(cyclopentadienyl)tris(dimethylamido)hafnium adsorbed on a full inhibitor layer of (dimethylamino)dimethyl(octyl)silane (bound by SiMe2(nOct)(NMe2) → SiC11H26N* + CH3*; 1.3 per nm²), less one molecule per cell, on clean W(110) surface (1.48 nm² cell) was studied in r2SCAN+rVV10 (remark: the inhibitors move aside, over an unknown barrier), where its shortest distance from the molecule's C to the surface's W equals 2.15 Å, its Hf height of the precursor above the pristine layer's top heavy atom equals 0.5 Å and its net QTAIM (Bader) charge of the adsorbed species equals -1.05 e.